First-principles data

- Co diffusion along the Σ13 (31-40)[0001] symmetric tilt grain boundary in hcp Ru: RPBE (remark: the same calculation in r2SCAN missed its lab check) substitutional Co energy relative to the most stable Co site there 0.00 eV, energy difference between the substitutional Co–vacancy pair on Ru sites and the most stable state of Co there 1.12 eV, ΔE of the Co interstitial or interstitialcy vs. the most stable Co configuration there 1.11 eV